{"formula": "CoPd3GeSi3", "sg": "Pm", "case": "at 4 GPa", "xc": "GGA-PBE", "volume per atom [Å³ per atom]": 14}